First-principles data

| compound | symmetry | case | functional | remark | result |
|---|---|---|---|---|---|
| GaPu | Pm-3m | - | WC | doubtful: it includes the strain energy of another functional's geometry | ΔE (vs. I4/mmm phase) 89.59 meV per atom |
| C6H6N4O2 | P-1 | (100)-plane biaxial strain: -1% | HISS | - | computed minimum direct band gap 4.706 eV |
| Cu4Zr2Te5S | Cm | - | DFT (LDA) | doubtful: the gap is so narrow that the bands may be crossed or inverted | computed minimum direct band gap 0.193 eV |
| Rh3Cr | Pm-3m | (001)-plane biaxial strain: -1% | DFT (r2SCAN) | doubtful | atomic volume 13.6 Å3/atom |
| Zr5Ge3 | P63/mcm | under 6 GPa | DFT (r2SCAN) | - | dilatation ΔV/V -4.201 % |
| Mg2Cd6Se5Te3 | P3m1 | - | PET-OMAD-S (machine-learned potential) | - | compression modulus 44 GPa |
| Cu4Pb4TeSSe4 | P-1 | under biaxial strain of +2.4% in the (100) plane, other dimensions fixed | DFT (r2SCAN) | - | strain energy Es 7.346 meV per atom; mean in-plane stress (negative in compression) 2.064 GPa |
| CuAu2Sc3 | P-3m1 | - | r2SCAN+rVV10 | - | atomic volume 18.4 Å3/atom |
| Zr2TiC2 | Immm | using the HfZr2C2 cell parameters | hybrid DFT (HSE06) | - | computed E_gap 0.00 eV |
| GaIn7Se4S4 | P3m1 | uniaxial ε_[0001] = +1.5%, ε⊥ = 0 | r2SCAN+D4 | - | computed minimum direct band gap 1.128 eV |
| Sn8AuNi7 | P-3m1 | - | DFT-PBEsol | without LO-TO splitting | top zone-centre optical mode 269 1/cm |
| InGa5P2Sb4 | P3m1 | at 3 GPa | DFT (LDA) | - | computed E_gap 0.00 eV |